Calculated properties

Within TASK, an O vacancy near the monoclinic-HfO2(001)/amorphous-SiO2 interface (site 0.7 Å inside monoclinic HfO2, counted from interface 1, coordinated to 2 Hf) (remark: one site in one model; shallow levels aren't counted) is found to have a favoured charge state with the Fermi level at the valence band edge of monoclinic HfO2 of 2 e and a thermodynamically stable charge q with EF at EC of monoclinic HfO2 of 0.00 e.